{"formula": "monoclinic LiScF4 (lithium scandium tetrafluoride)", "sg": "C2/m", "xc": "PBE", "mean high-frequency relative permittivity": 2.492, "mean long-wavelength refractive index": 1.579}